Simulation summary

Calculations on CsNa5H4F2 (Cmmm) with LDA (remark: doubtful: the cell and its end members may not have kept one structure) yield an energy of mixing from Cs3H2F and Na3H2F in the I4/mmm structure of 124.0 meV/atom.